compound	system	method	remark	result
amorphous SiO2 film surface with an areal OH density of 4.1/nm²	reaction O-H* + MoO2Cl2 → O-MoO2Cl* + HCl at a full inhibitor layer of 2,2,6,6-tetramethyl-3,5-heptanedione (enol) (bound by Hthd + OH* → C11H19O2* + H2O; 1.4 per nm²), less one molecule per cell,, supercell area 1.45 nm², p_gas = 10 Pa	transition-state theory on r2SCAN+rVV10	not checked against measurements; one patch of a glass that a learned potential made; the slab has a lower form; with estimated vibrations	log10 of the desorption rate constant of the gaseous product in s⁻¹ at 400 °C 12.7; lg of the reactive collision probability at the surface at 400 °C -1.7
NH2/NH-terminated amorphous Si3N4 (4.3 NH2/nm², 4.3 NH/nm²)	reaction N-H* + SiH3(nBu) → N-SiH2(nBu)* + H2 (SiH3(nBu) = butylsilane), supercell area 1.16 nm², p_gas = 10 Pa	transition-state theory on rev-vdW-DF2//r2SCAN+rVV10	not checked against measurements; its edge-sharing tetrahedra may be unusually reactive; one patch of a glass that a learned potential made; the slab has a lower form	log10 of the desorption rate constant of the gaseous product in s⁻¹ at 250 °C 13.0